First-principles data

## barium hexafluororhodate(IV) (#166)
r2SCAN meta-GGA results
remark: doubtful: the cells may differ in a second way, such as a distortion that only some of them made, so their differences needn't come from the stated change
electronic density of states near the Fermi level (within about 0.4 eV): 0.476 states/eV per atom
spin polarization near EF: -89.57 %

## SrMo17C18 (R3m)
r2SCAN-L results
electronic density of states near the Fermi level (within about 0.4 eV): 0.401 states/eV per atom

## perovskite EuLiH3, point defect Al_Li, on 1 of 7 sublattice sites
GGA-PBEsol results
electronic density of states near the Fermi level (within about 0.4 eV): 0.225 states/eV per atom
spin polarization near EF: 80.06 %
net spin magnetic moment per cell: 50.66 μB
maximum local spin moment: 6.817 μB

## Pt3SrBa3 (#148), neutral point defect Va_Ba, periodic cell with 28 atoms
HSE06 hybrid DFT results
electronic density of states near the Fermi level (within about 0.4 eV): 0.410 states/eV per atom

## Cr10WRe (#2)
LAK results
electronic density of states near the Fermi level (within about 0.4 eV): 0.694 states/eV per atom

## NiY8 (#189)
N12 results
electronic density of states near the Fermi level (within about 0.4 eV): 1.227 states/eV per atom

## A15 AlMo3 (#223), point defect Sn_Mo, on 1 of 24 sublattice sites
r2SCAN meta-GGA results
electronic density of states near the Fermi level (within about 0.4 eV): 0.488 states/eV per atom

## Sn4S4Se3Te (#6), neutral point defect Li_i, periodic cell with 24 atoms
HSE06+D3(BJ) results
electronic density of states near the Fermi level (within about 0.4 eV): 0.147 states/eV per atom

## auricupride (Cu3Au), point defect Co_Cu, on 1 of 24 sublattice sites
HISS results
electronic density of states near the Fermi level (within about 0.4 eV): 0.215 states/eV per atom
spin polarization near EF: -1.96 %
net spin magnetic moment per cell: 1.974 μB
maximum local spin moment: 2.001 μB

## Nb5Se4 (#87), point defect Ta_Nb (12-fold site), on 1 of 15 sublattice sites
r2SCAN+SOC results
remark: doubtful: the average over energy may be far from the value at the Fermi level itself, and can even change the other way
electronic density of states near the Fermi level (within about 0.4 eV): 0.526 states/eV per atom

## Ga3Pt4Ba2Sb (#21), point defect Sr_Ba, on 1 of 6 sublattice sites
r2SCAN+D3(BJ)-ATM results
electronic density of states near the Fermi level (within about 0.4 eV): 0.383 states/eV per atom

## Sc4C2SbTe (#187), neutral point defect Va_Te, periodic cell with 32 atoms
HSE06 hybrid DFT results
electronic density of states near the Fermi level (within about 0.4 eV): 0.307 states/eV per atom

## Al8Hf3Sc (#156)
GGA-PBEsol results
electronic density of states near the Fermi level (within about 0.4 eV): 0.416 states/eV per atom

## LiIrF6 (R-3), Mg substituting for Li, 1 in 4
MS0 results
remark: doubtful: the cells may differ in a second way, such as a distortion that only some of them made, so their differences needn't come from the stated change
electronic density of states near the Fermi level (within about 0.4 eV): 0.367 states/eV per atom

## Hf6FeNi (Fmmm)
r2SCAN meta-GGA results
remark: doubtful: a missing or small moment may come from starting with too little spin, or none
electronic density of states near the Fermi level (within about 0.4 eV): 0.943 states/eV per atom

## Au5Pd5Mg2 (#12)
HSE12s results
electronic density of states near the Fermi level (within about 0.4 eV): 0.245 states/eV per atom

## Al7Ga5 (#12), neutral point defect Va_Al (next to 6 Al and 6 Ga), periodic cell with 36 atoms
HSE06 hybrid DFT results
electronic density of states near the Fermi level (within about 0.4 eV): 0.332 states/eV per atom

## MoNb3 (#225), substitutional vanadium impurity at the Mo site, on 1 of 8 sublattice sites
DFT-LDA results
electronic density of states near the Fermi level (within about 0.4 eV): 1.165 states/eV per atom

## Sc4AsBi3 (#65)
GGA-PBEsol results
electronic density of states near the Fermi level (within about 0.4 eV): 0.270 states/eV per atom

## TaMoS3Te (P2/m), In substituting for Mo, 1 in 4
rMS-RPBEl results
electronic density of states near the Fermi level (within about 0.4 eV): 0.446 states/eV per atom

## Tl2Pd (#140), point defect Li_Pd, on 1 of 8 sublattice sites
DFT-LDA results
electronic density of states near the Fermi level (within about 0.4 eV): 0.418 states/eV per atom

## NiMn5 (#189), point defect Al_Ni, 25% Al doping
HSE12s results
remark: doubtful: the cell isn't fully relaxed
electronic density of states near the Fermi level (within about 0.4 eV): 0.539 states/eV per atom

## BiPd4La2Sb3 (#115), point defect Au_Pd (site 2 of 3), on 1 of 16 sublattice sites
GGA-PBEsol results
electronic density of states near the Fermi level (within about 0.4 eV): 0.419 states/eV per atom

## InAu2Zr3 (#123), neutral point defect Va_Zr (next to 8 Au and 4 Zr), periodic cell with 24 atoms
HSE06 hybrid DFT results
electronic density of states near the Fermi level (within about 0.4 eV): 0.711 states/eV per atom

## BaMg2Si2 (I4/mmm), La substituting for Ba, 1 in 5
HSE06 hybrid DFT results
electronic density of states near the Fermi level (within about 0.4 eV): 0.254 states/eV per atom

## Ga9Pt2Ca3 (#12)
HSE12s results
electronic density of states near the Fermi level (within about 0.4 eV): 0.264 states/eV per atom

## CoTi6S2 (#157), neutral point defect Co_Ti (11-fold site), periodic cell with 27 atoms
DFT-LDA results
electronic density of states near the Fermi level (within about 0.4 eV): 0.861 states/eV per atom

## Sc4B7C (#65), small pair separation
MS-B86bl results
electronic density of states near the Fermi level (within about 0.4 eV): 0.267 states/eV per atom

## Zn5Lu6Si (#65)
GGA-PBEsol results
electronic density of states near the Fermi level (within about 0.4 eV): 0.640 states/eV per atom

## Cr23C6 (#225), point defect Ge_Cr (12-fold site), on 1 of 23 sublattice sites
r2SCAN meta-GGA results
electronic density of states near the Fermi level (within about 0.4 eV): 0.746 states/eV per atom

## Ti2TaO6 (#136)
GGA-PBEsol results
electronic density of states near the Fermi level (within about 0.4 eV): 0.498 states/eV per atom
spin polarization near EF: 33.56 %
VRH shear modulus G: 102.6 GPa
Young's modulus (Voigt–Reuss–Hill average): 267.0 GPa
C11: 287.3 GPa
C12: 207.7 GPa

## SnVS2Se2 (#164)
mBEEF results
electronic density of states near the Fermi level (within about 0.4 eV): 0.279 states/eV per atom
spin polarization near EF: 82.67 %
maximum local spin moment: 1.573 μB